{"compound": "Si dangling bond (backed by two O and one Si) with added CH3 near the interface of SiO2 on Si0.75Ge0.25(110) strained to Si", "system": "1.4 Å into the amorphous SiO2 from interface 1", "method": "DFT (r2SCAN)", "remark": "one site in one model; this method missed its lab check", "C-H bond length, charge state 0 [angstrom]": 1.089, "harmonic C-H stretch frequency at charge 0 [cm^-1]": 3106, "fundamental C-H stretch frequency (anharmonic), charge state 0 [cm^-1]": 2990, "harmonic C–D stretching frequency, charge state 0 [cm^-1]": 2280, "anharmonic C-D stretch wavenumber at charge state 0 [cm^-1]": 2218}
{"compound": "an O vacancy with added 2 H near the interface of nitrided SiO2 on the polar faces of 4H-SiC", "system": "0.6 Å into the amorphous SiO2 from interface 2, the C face, (000-1), of 4H-SiC against nitrided SiO2", "method": "DFT (r2SCAN)", "remark": "one site in one model; its depth differs with its charge; this method missed its lab check", "C-H bond length, charge state 0 [angstrom]": 1.097, "harmonic C-H stretch frequency at charge 0 [cm^-1]": 3043, "fundamental C-H stretch frequency (anharmonic), charge state 0 [cm^-1]": 2928, "harmonic C–D stretching frequency, charge state 0 [cm^-1]": 2234, "anharmonic C-D stretch wavenumber at charge state 0 [cm^-1]": 2172}